DFT results

When L12 Al3Ti is calculated with r2SCAN, the density of states within about 0.2 eV of the Fermi energy is 0.558 states/eV per atom and the average electron speed at the Fermi level is 5.277 10⁵ m/s.